gas-phase reaction Ru(C6H6)(tmm) → Ru(tmm) + C6H6, tmm: trimethylenemethane
functional: ωB97M-V//PBE0-D3(BJ)
remark: not checked against measurements; unsure, as CCSD(T) disagrees
molar reaction enthalpy at 298 K: 278.6 kJ/mol

gas-phase reaction ZnMe(OEt) → ZnHMe + MeCHO
functional: PBE0-D3(BJ)
remark: not checked against measurements
enthalpy change of the reaction at 298 K: 107.6 kJ/mol
reaction entropy at a temperature of 298 K and a pressure of 1 bar: 134 J/(mol K)

the gas-phase dissociative electron attachment e⁻ + GeF4(NH3) → GeF3(NH3)⁻ (as loosely held pieces) + F
functional: ωB97M-V//ωB97X-D3(BJ)
remark: not checked against measurements
0 K thermochemical threshold energy: 1.78 eV

Ca/Ta co-substituted wurtzite AlN with cation-site fractions of 16.7% Ca and 8.33% Ta, zero pressure, one Al36Ca8Ta4N48 SQS
functional: r2SCAN+rVV10
remark: this method missed its lab check
ε_∞ perpendicular to c: 4.81
high-frequency relative permittivity ε_∞ along c: 4.98

Q³ α-cristobalite SiO2(101) surface (4.9 SiOH nm⁻²), band of the symmetric C-H stretch of CH3 bonded to N (4 modes per cell) at the reacting site before the step O-Hf(C5H5)(NMe2)2* → O-HfH(C5H5)(NMe2)* + MeN=CH2 (earlier: HfCp(NMe2)3 binds at O-H and loses NMe2 as HNMe2), computational cell 1.6 nm² in area
functional: rev-vdW-DF2
remark: such values missed their lab check in r2SCAN+rVV10
intensity-weighted band center in the harmonic approximation: 2871 cm^-1

Pca2₁ Hf0.5Zr0.5O2 with 6.25% Ti on the cation sites, (111)-oriented film, ε = +3% (biaxial), one Hf15Zr15Ti2O64 special quasirandom structure, monodomain, x1 along the long cell axis, x3 along P referenced to fluorite
functional: LDA
remark: not checked against measurements; linear only in small strains
elastic stiffness constant C11: 216 GPa
elastic stiffness constant C22: 341 GPa
elastic stiffness constant C33: 355 GPa
elastic stiffness constant C23: 93 GPa
elastic stiffness constant C13: 44 GPa
elastic stiffness constant C12: 55 GPa

gas-phase dissociation ZnEt2(OMe2) → ZnEt(OMe2) + C2H5
functional: B2GP-PLYP-D3(BJ)//ωB97X-D3(BJ)
remark: not checked against measurements
bond dissociation energy (BDE) at 0 K: 2.85 eV

transition state of the gas-phase silylation WH2Cp2 + SiH4 → WH2(SiH3)Cp + CpH, triplet pathway
functional: ωB97X-D3(BJ)
r(W–C) for the bond being broken: 2.26 Å
Mayer bond order of the scissile tungsten–carbon bond: 1.18
r(H–Si) for the bond being broken: 1.94 Å
Mayer bond order of the scissile hydrogen–silicon bond: 0.22
W···Si separation in the nascent bond: 2.51 Å
W–Si Mayer bond order (forming bond): 0.84

CoCl* → Co* + Cl* step on the mixed Al–Co-terminated CoAl(110) slab
functional: rev-vdW-DF2
remark: this method puts whole depositions too far uphill; the program warned about an electronic state
reaction energy relative to isolated adsorbed species, without coadsorbate interactions: -0.03 eV

free pair of neutral chromium and lutetium atoms, lowest state identified, atoms colliding head-on, vs. initial relative kinetic energy
functional: scalar-relativistic MP2
remark: not checked against measurements; less sure, as one determinant describes the pair poorly; far from CCSD(T), as second order isn't enough
minimum internuclear distance at a collision energy of 3 eV: 1.631 Å
minimum internuclear distance at a collision energy of 10 eV: 1.440 Å

amorphous Al2O3 with 7.2 OH per 100 Å² of surface, reaction SiMe3(OMe) → SiMe3* + OMe* (SiMe3(OMe) = methoxytrimethylsilane), 1.11 nm² supercell, gas pressure 10 Pa
functional: transition-state theory on optB88-vdW//r2SCAN+rVV10
remark: r2SCAN+rVV10 missed its lab check on sticking probabilities; one patch of a glass that a learned potential made; the slab has a lower form; with estimated vibrations
log10 k_fwd (k_fwd in s⁻¹, adsorbed reactant) at 250 °C: 1.8

one F atom replacing one O atom in amorphous In-Zn oxide (In:Zn atomic ratio 2:1), O site originally coordinated by Zn (1.90 Å) and two In (2.05, 2.08 Å), E_F at the CBM, referenced to ½F2 and ½O2
functional: DD-PBE0
remark: a learned potential made the glass; not checked against measurements; one site in one model
defect formation energy, q = +1: -1.16 eV

surface reaction CH2OH_ads → CHOH_ads + H_ads on single-crystal Cu(111)
functional: rev-vdW-DF2
remark: this method missed its lab check
activation barrier relative to the adsorbed reactant: 0.85 eV

MoN(PF3)(ads) on β-Mo2N(001) (Mo/N-term.)
functional: rev-vdW-DF2
shortest adsorbate-surface Mo-Mo bond length: 2.42 Å
minimum adsorbate–surface Mo–N distance: 2.56 Å
minimum adsorbate–surface F–Mo distance: 2.48 Å
minimum adsorbate–surface N–Mo distance: 2.09 Å
internal Mo-P bond length of the adsorbate: 2.40 Å
longest fluorine-phosphorus bond length in the adsorbate: 1.65 Å

amorphous multicomponent oxide with In, Ga and Zn cations in a mole ratio of 2:2:1, Ga atom (bonded to 4 O; 2.86 Å from the defect) at interstitial H (charge +1; as a hydroxyl; nearest metals Zn at 2.3 Å, Zn at 2.5 Å, In at 2.7 Å, Ga at 2.9 Å and Ga at 3.0 Å)
functional: r2SCAN
remark: not checked against measurements; a learned potential made the glass; includes a lasting rearrangement of the glass; without the cell's charged background, about 0.2 eV higher per unit of positive charge; with the core hole its sign may differ
initial-state contribution to the Ga 1s binding energy shift from the average over Ga atoms in the defect-free film: 0.50 eV
initial-state chemical shift of the Ga 1s XPS binding energy from the same atom's defect-free value: 0.24 eV

surface reaction CH3CH(CH)NC(CH3)O_ads → CH3CH(C)NC(CH3)O_ads + H_ads on single-crystal Co(0001)
functional: rev-vdW-DF2
d_TS(C-H), breaking bond: 1.68 Å
imaginary frequency of the transition state (magnitude, rigid slab): 702 cm^-1
Bader charge on the adsorbate in the transition state (net): -1.05 e
ZPVE correction to the forward barrier height: -0.12 eV